Calculated properties

Crystal; Case; Theory; Remark; ¹¹⁵In NMR quadrupolar coupling parameter C_Q [MHz]
amorphous-phase InGaZnO₄; "In atom (bonded to 5 O; 3.87 Å from the defect) at an O vacancy holding one H (charge +1; as H on metal; the missing O was bonded to 1 In, 2 Ga and 1 Zn; nearest metals Ga at 1.8 Å, Zn at 2.1 Å, In at 2.3 Å, Ga at 2.3 Å and Ga at 3.4 Å)"; HSE06 on r2SCAN geometries; "such values missed their lab check, which had only other elements; a learned potential made the glass"; -284